| Formula | Symmetry | System | Functional | Remark | Result |
|---|---|---|---|---|---|
| amorphous indium gallium zinc oxide with an atomic ratio of In:Ga:Zn = 1:3:6 | - | O atom (neighbours Ga at 1.80 Å (which has 4 O), Ga at 1.85 Å (4 O), Zn at 2.06 Å (4 O); 3.22 Å from the defect) at an O vacancy (charge +2; the missing O was bonded to 2 Ga and 1 Zn; nearest metals Ga at 1.8 Å, Zn at 2.0 Å, Ga at 2.7 Å, Zn at 3.0 Å and Zn at 3.5 Å) | LAK ΔSCF on r2SCAN geometries | not checked against measurements; a learned potential made the glass; includes a lasting rearrangement of the glass; without the cell's charged background, about 0.2 eV higher per unit of positive charge | O 1s chemical shift in binding energy, referenced to the average of all O sites in the defect-free film 0.08 eV |
| HfZrO4 (hafnium zirconate) | Pc | Al(Zr)–V(O) center, polar orthorhombic phase, Hf and Zr in alternate (001) planes, charge +1, on the O site with 2 Zr at 2.04 to 2.16 Å and 1 Hf at 2.13 Å, atom: O with 1 Al at 1.90 Å, 1 Zr at 2.10 Å and 1 Hf at 2.19 Å, 1.9 Å from the defect | r2SCAN ΔSCF | such values missed their lab check | ΔEB(O 1s) relative to the same site in the perfect lattice 0.42 eV; ΔEB(O 1s) relative to the perfect-crystal O site average 0.20 eV; O 1s initial-state CLS vs. the equivalent site in defect-free bulk 0.33 eV; final-state contribution to the O 1s core-level shift relative to the same site in the perfect crystal 0.09 eV |
| amorphous indium gallium zinc oxide with an atomic ratio of In:Ga:Zn = 2:1:1 | - | O atom (of a hydroxyl; neighbours Ga at 1.94 Å (which has 4 O), Zn at 2.19 Å (5 O), Zn at 2.31 Å (4 O); H at 0.973 Å; 0.97 Å from the defect) at interstitial H (charge +1; as a hydroxyl; nearest metals Zn at 2.4 Å, Ga at 2.5 Å, In at 2.7 Å, Zn at 2.8 Å and Ga at 3.1 Å) | LAK ΔSCF on r2SCAN geometries | a learned potential made the glass; without the cell's charged background, about 0.2 eV higher per unit of positive charge | O 1s chemical shift in binding energy, referenced to the average of all O sites in the defect-free film 2.00 eV |
| InGaZnO4 in a low-density amorphous state at 5.24 g/cm³ | - | O atom (neighbours Ga at 1.83 Å (which has 4 O), Ga at 1.85 Å (4 O), Zn at 1.94 Å (4 O)), defect-free, quenched sample 6 | HSE06 ΔSCF on r2SCAN geometries | not checked against measurements; a learned potential made the glass | O 1s chemical shift in binding energy, referenced to the average of all O sites in the defect-free film 0.20 eV |
| clean NiSi(010) slab (Miller indices referred to the Pnma cell with b shortest) | - | O atom (bonded to H and O, and to Si of the surface) of intact adsorbed H2O2, coverage 0.89 per nm² | RPBE ΔSCF on r2SCAN+rVV10 geometries | not checked against measurements; the thin slab distorts; the surface is metastable, as it has a lower form; at best metastable, as a reacted form is lower | O 1s XPS chemical shift with respect to O bonded to H and O in H2O2 gas, with the work function of the surface before adsorption added -2.82 eV |
| Si0.75Ge0.25(110)/SiO2 heterostructure with the Si0.75Ge0.25 epitaxially strained to Si | - | O atom (bonded to 2 Si at 1.60 to 1.61 Å with an angle of 166°; 2.5 Å from the defect's centre; 0.4 Å into the amorphous SiO2 from the interface) at interstitial O (charge 0; 0.3 Å into the Si0.75Ge0.25 from the interface) in a stack | r2SCAN ΔSCF on HSE06 geometries | atoms' shifts narrowly missed their lab check; one small model of the interface | ΔEB(O 1s) relative to the same atom in the defect-free system 0.18 eV |
| amorphous indium gallium zinc oxide with an atomic ratio of In:Ga:Zn = 1:2:1 | - | O atom (neighbours Ga at 1.82 Å (which has 4 O), In at 2.09 Å (6 O), In at 2.18 Å (5 O); 2.33 Å from the defect) at interstitial H (charge -1; as H on metal; nearest metals Zn at 1.6 Å, In at 1.9 Å, Ga at 2.8 Å, In at 2.9 Å and In at 2.9 Å) | r2SCAN ΔSCF | not checked against measurements; a learned potential made the glass; usually not the lowest form at this charge; without the cell's charged background, about 0.2 eV higher per unit of positive charge | O 1s chemical shift in binding energy, referenced to the average of all O sites in the defect-free film -0.57 eV |
| amorphous indium gallium zinc oxide with an atomic ratio of In:Ga:Zn = 3:1:2 | - | O atom (neighbours Zn at 1.91 Å (which has 4 O), Zn at 1.92 Å (4 O), In at 2.07 Å (5 O)), defect-free, quenched sample 5 | HSE06 ΔSCF on r2SCAN geometries | not checked against measurements; a learned potential made the glass | O 1s chemical shift in binding energy, referenced to the average of all O sites in the defect-free film -0.39 eV |
| bare Ir(111) | - | O atom (bonded to Mo, and to Ir of the surface) of intact adsorbed MoO2Cl2, coverage 0.98 per nm² | PBEsol ΔSCF on r2SCAN+rVV10 geometries | not checked against measurements; partly dissociated, with a bond stretched by over 18%; at best metastable, as a reacted form is lower | O 1s BE shift (after adding the work function of the surface without adsorbates, reference: O attached to Mo in MoO2Cl2 vapor) -2.92 eV |
| m-HfO2(010) with TiN(001) top and bottom electrodes and 3.7 additional O atoms per nm² | - | O atom (bonded to 1 Al at 1.84 Å and 2 Hf at 2.02 to 2.15 Å; bonded to the added Al; 4.1 Å into the monoclinic HfO2(010) from the electrode's outer plane) at Al on Hf's site (3.3 Å into the monoclinic HfO2(010) from the electrode's outer plane) in a stack | r2SCAN ΔSCF | atoms' shifts narrowly missed their lab check; one small model of the interface; the shift's zero is unsure by a few tenths of an eV | O 1s binding energy shift referenced to the average in defect-free monoclinic HfO2(010) at 3–5.5 Å from the metal -0.36 eV |
| amorphous SiO2 on amorphous InGaZnO4 (model 2) | - | O atom (bonded to 1 Si at 1.59 Å and 1 In at 2.05 Å with an angle of 128°; 1.8 Å into the amorphous SiO2 from the interface) in a stack | r2SCAN ΔSCF on HSE06 geometries | atoms' shifts narrowly missed their lab check; one small model of the interface; includes this model's interface dipole | ΔBE(O 1s) vs. the amorphous InGaZnO4 interior mean -0.34 eV |
| cubic Y2O3 | Ia-3 | interstitial H next to interstitial H, charge 0, atom: O with 1 H at 0.99 Å, 4 Y at 2.36 to 2.64 Å and 1 O at 2.79 Å, 1.0 Å from the defect | PBEsol ΔSCF on r2SCAN geometries | such values missed their lab check | EB(O 1s) − EB(O 1s, perfect crystal) 2.24 eV |
| m-hafnium(IV) oxide | - | Au(i) center, charge +3, atom: O with 1 Au at 1.99 Å and 3 Hf at 2.17 to 2.28 Å, 2.0 Å from the defect | r2SCAN ΔSCF | such values missed their lab check | ΔEB(O 1s) relative to the same site in the perfect lattice 1.83 eV; ΔEB(O 1s) relative to the perfect-crystal O site average 1.58 eV; O 1s initial-state CLS vs. the equivalent site in defect-free bulk 2.20 eV; final-state contribution to the O 1s core-level shift relative to the same site in the perfect crystal -0.37 eV |
| amorphous indium gallium zinc oxide with an atomic ratio of In:Ga:Zn = 1:1:2 | - | O atom (neighbours Ga at 1.84 Å (which has 5 O), Zn at 1.96 Å (4 O), In at 2.09 Å (6 O)), defect-free, quenched sample 1 | r2SCAN ΔSCF | not checked against measurements; a learned potential made the glass | O 1s chemical shift in binding energy, referenced to the average of all O sites in the defect-free film -0.27 eV |
| amorphous In-Ga-O with In:Ga = 1:5 | - | O atom (neighbours Ga at 1.82 Å (which has 4 O), Ga at 1.88 Å (4 O), Ga at 2.04 Å (4 O); 2.3 Å from the defect) at an O vacancy (charge 0; the missing O was bonded to 3 Ga; nearest metals Ga at 1.5 Å, Ga at 1.6 Å, Ga at 2.2 Å, Ga at 3.5 Å and Ga at 3.9 Å) | LAK ΔSCF on r2SCAN geometries | not checked against measurements; a learned potential made the glass | O 1s chemical shift in binding energy, referenced to the average of all O sites in the defect-free film 0.05 eV |
| amorphous Ga-Zn-O with Ga:Zn = 1:5 | - | O atom (neighbours Ga at 1.83 Å (which has 4 O), Zn at 1.95 Å (4 O), Zn at 2.04 Å (4 O), Zn at 2.10 Å (5 O)), defect-free, quenched sample 2 | HSE06 ΔSCF on r2SCAN geometries | not checked against measurements; a learned potential made the glass | O 1s chemical shift in binding energy, referenced to the average of all O sites in the defect-free film 0.12 eV |
| hafnon (hafnium(IV) silicate) | - | V(Si)–H(i) center, charge -3, atom: O with 2 Hf at 1.92 to 2.01 Å, 1.7 Å from the defect | HSE06 ΔSCF on r2SCAN geometries | such values missed their lab check | EB(O 1s) − EB(O 1s, perfect crystal) -3.30 eV |
| amorphous indium gallium zinc oxide with an atomic ratio of In:Ga:Zn = 3:1:1 | - | O atom (neighbours Zn at 1.90 Å (which has 4 O), Zn at 1.91 Å (5 O), In at 2.01 Å (4 O); 1.8 Å from the defect) at an O vacancy holding one H (charge -1; as H on metal; the missing O was bonded to 2 In and 2 Zn; nearest metals Ga at 1.6 Å, In at 1.6 Å, Zn at 2.1 Å, Ga at 3.2 Å and Zn at 3.4 Å) | HSE06 ΔSCF on r2SCAN geometries | not checked against measurements; a learned potential made the glass; it may ionize in a larger cell; metals trap two of the electrons, and in HSE06 such forms are almost never as stable as charge +1; without the cell's charged background, about 0.2 eV higher per unit of positive charge | O 1s chemical shift in binding energy, referenced to the average of all O sites in the defect-free film -1.44 eV |
| amorphous In-Zn-O with In:Zn = 1:3 | - | O atom (neighbours Zn at 1.91 Å (which has 3 O), Zn at 2.00 Å (4 O), Zn at 2.01 Å (4 O), In at 2.14 Å (5 O); 3.08 Å from the defect) at an O vacancy (charge +2; the missing O was bonded to 2 In and 2 Zn; nearest metals In at 2.2 Å, Zn at 2.5 Å, Zn at 2.5 Å, In at 2.7 Å and In at 3.2 Å) | HSE06 ΔSCF on r2SCAN geometries | not checked against measurements; a learned potential made the glass; without the cell's charged background, about 0.2 eV higher per unit of positive charge | O 1s chemical shift in binding energy, referenced to the average of all O sites in the defect-free film 0.53 eV |
| am-In2O3 | - | O atom (neighbours In at 2.07 Å (which has 5 O), In at 2.08 Å (6 O), In at 2.10 Å (5 O); 2.94 Å from the defect) at an O vacancy (charge +2; the missing O was bonded to 3 In; nearest metals In at 2.4 Å, In at 2.6 Å, In at 2.8 Å, In at 3.8 Å and In at 3.9 Å) | r2SCAN ΔSCF | not checked against measurements; a learned potential made the glass; without the cell's charged background, about 0.2 eV higher per unit of positive charge | O 1s chemical shift in binding energy, referenced to the average of all O sites in the defect-free film 0.04 eV |
| dehydrated amorphous SiO2 with strained, exposed Si sites and 1.4 free OH/nm² | - | O atom (in CH3O3S; bonded to S, and to Si of the surface) of reacted MeSO3H (split into CH3O3S (on Si) and H (on O)), coverage 0.69 per nm² | HSE06 ΔSCF on r2SCAN+rVV10 geometries | not checked against measurements; one small patch, and a learned potential made the glass; the surface is metastable, as it has a lower form; other products may be lower | O 1s binding energy shift relative to O bonded to S in gas-phase methanesulfonic acid 1.01 eV |
| SiO2 on (1-100) 4H-SiC | - | O atom (bonded to 1 C at 1.47 Å and 1 Si at 1.65 Å with an angle of 128°; 1.2 Å into the amorphous SiO2 from the interface) in a stack | HSE06 ΔSCF | atoms' shifts narrowly missed their lab check; one small model of the interface | ΔBE(O 1s) vs. the amorphous SiO2 interior mean -0.32 eV |
| SiO2-covered Si(001) (model #2) | - | O atom (bonded to 2 Si at 1.62 Å with an angle of 132°; 3.2 Å from the defect's centre; 4.8 Å into the amorphous SiO2 from the interface) at interstitial H (charge -1; 3.8 Å into the amorphous SiO2 from the interface) in a stack | PBEsol ΔSCF on HSE06 geometries | atoms' shifts narrowly missed their lab check; one small model of the interface | O 1s chemical shift from the average binding energy in the bulk-like region of the amorphous SiO2 in the absence of the defect -0.51 eV; initial-state component of the O 1s binding-energy shift, referenced to the average peak position inside the pristine a-SiO2 -0.50 eV; ΔBE(O 1s), final-state component, w.r.t. avg. BE inside defect-free a-SiO2 -0.01 eV |
| amorphous HfO2 film on amorphous Al2O3 | - | O atom (bonded to 3 Hf at 2.05 to 2.14 Å; 3.8 Å from the defect's centre; 4.1 Å into the amorphous HfO2 from the interface) at interstitial H (charge -1; 4.2 Å into the amorphous HfO2 from the interface) in a stack | r2SCAN ΔSCF on HSE06 geometries | atoms' shifts narrowly missed their lab check; one small model of the interface; includes a wider rearrangement of the stack | O 1s chemical shift from the average binding energy in the bulk-like region of the amorphous HfO2 in the absence of the defect -0.46 eV |
| interface model of orthorhombic Hf0.5Zr0.5O2(100) on a-SiO2 | - | O atom (bonded to 2 Zr at 2.10 to 2.20 Å and 2 Hf at 2.28 to 2.42 Å; 2.1 Å from the defect's centre; 2.5 Å into the orthorhombic Hf0.5Zr0.5O2 from the interface) at an O vacancy (charge +2; 3.0 Å into the orthorhombic Hf0.5Zr0.5O2 from the interface) in a stack | r2SCAN ΔSCF on HSE06 geometries | atoms' shifts narrowly missed their lab check; one small model of the interface; the alloy is an ordered stand-in | ΔEB(O 1s) relative to the same atom in the defect-free system 0.39 eV |
| m-ZrO2(010) with TiN(001) top and bottom electrodes and 5.5 additional O atoms per nm² | - | O atom (bonded to 1 H at 0.97 Å, 1 Ti at 2.06 Å and 1 Zr at 2.12 Å; bonded to the added H; 1.9 Å into the monoclinic ZrO2(010) from the electrode's outer plane) at interstitial H (2.0 Å into the monoclinic ZrO2(010) from the electrode's outer plane) in a stack | LAK ΔSCF on r2SCAN geometries | atoms' shifts narrowly missed their lab check; one small model of the interface; the shift's zero is unsure by a few tenths of an eV | O 1s binding energy shift referenced to the average in defect-free monoclinic ZrO2(010) at 3–5.5 Å from the metal 1.39 eV |
| clean Mo(110) | - | O atom (bonded to C, and to 2 Mo of the surface; one of 2 alike) of intact adsorbed tricarbonyl(1,3-cyclohexadiene)ruthenium, coverage 0.89 per nm² | r2SCAN ΔSCF on r2SCAN+rVV10 geometries | not checked against measurements | core-level O 1s binding-energy shift (relative to O bonded to C in gaseous Ru(chd)(CO)3, after adding the adsorbate-free surface's work function) -3.21 eV; initial-state part of the O 1s shift (relative to O bonded to C in gaseous Ru(chd)(CO)3, after adding the adsorbate-free surface's work function) -0.18 eV; final-state (screening) part of the O 1s shift (relative to O bonded to C in gaseous Ru(chd)(CO)3, after adding the adsorbate-free surface's work function) -3.03 eV |
| amorphous Ga-Zn-O with Ga:Zn = 5:1 | - | O atom (neighbours Ga at 1.84 Å (which has 4 O), Ga at 1.88 Å (4 O), Ga at 1.90 Å (5 O); 2.46 Å from the defect) at interstitial H (charge -1; as H on metal; nearest metals Ga at 1.6 Å, Ga at 2.1 Å, Ga at 3.0 Å, Ga at 3.1 Å and Zn at 3.3 Å) | r2SCAN ΔSCF | not checked against measurements; a learned potential made the glass; usually not the lowest form at this charge; includes a lasting rearrangement of the glass; without the cell's charged background, about 0.2 eV higher per unit of positive charge | O 1s chemical shift in binding energy, referenced to the average of all O sites in the defect-free film -0.20 eV |
| amorphous In-Ga-Zn oxide (In:Ga:Zn = 4:2:3) | - | O atom (neighbours In at 2.10 Å (which has 5 O), In at 2.15 Å (5 O), In at 2.21 Å (5 O), In at 2.52 Å (6 O); 2.56 Å from the defect) at an O vacancy (charge 0; the missing O was bonded to 3 In; nearest metals In at 1.5 Å, In at 2.1 Å, In at 2.5 Å, Zn at 2.8 Å and Zn at 3.3 Å) | r2SCAN ΔSCF | not checked against measurements; a learned potential made the glass | O 1s chemical shift in binding energy, referenced to the average of all O sites in the defect-free film -0.73 eV |
| HfO2/SiO2 on a (001)-oriented silicon substrate | - | O atom (bonded to 2 Si at 1.65 to 1.66 Å with an angle of 138°; 2.3 Å from the defect's centre; 0.1 Å into the Si from the Si/SiO2 interface at the channel's upper face) at a Si dangling bond (backed by two Si and one O) with added Cl (charge 0; 0.2 Å into the Si from the Si/SiO2 interface at the channel's upper face) in a stack | HSE06 ΔSCF | atoms' shifts narrowly missed their lab check; one small model of the interface; includes this model's interface dipole | O 1s XPS chemical shift from the mean line inside the amorphous SiO2 on the top face of the channel in the defect-free stack -0.84 eV |
| beta-gallium sesquioxide | - | Ge(Ga) center, charge +1, on the Ga site with 4 O at 1.84 to 1.87 Å, atom: O with 1 Ge at 1.77 Å and 2 Ga at 1.88 to 2.02 Å, 1.8 Å from the defect | r2SCAN ΔSCF | such values missed their lab check | ΔEB(O 1s) relative to the same site in the perfect lattice 1.07 eV; ΔEB(O 1s) relative to the perfect-crystal O site average 1.19 eV; O 1s initial-state CLS vs. the equivalent site in defect-free bulk 1.09 eV; final-state contribution to the O 1s core-level shift relative to the same site in the perfect crystal -0.02 eV |
| orthorhombic Hf0.5Zr0.5O2 between TiN(111) electrodes with 5.6 more O per nm² | - | O atom (bonded to 3 Ti at 2.08 to 2.16 Å, 1 Al at 2.11 Å and 1 Hf at 2.15 Å; bonded to the added Al; 1.2 Å outside the electrode's outer plane that the polarization points towards) at Al on N's site (in the electrode's outer plane that the polarization points towards) in a stack | PBEsol ΔSCF on r2SCAN geometries | atoms' shifts narrowly missed their lab check; one small model of the interface; the oxide has a head-to-head domain wall; includes a wider rearrangement of the stack; atoms move off their sites | ΔEB(O 1s) relative to the same atom in the defect-free system 0.53 eV; O 1s chemical shift due to initial-state effects, relative to the same atom in the defect-free system 0.48 eV; final-state component of the O 1s CLS vs. the same atom in the defect-free cell 0.05 eV |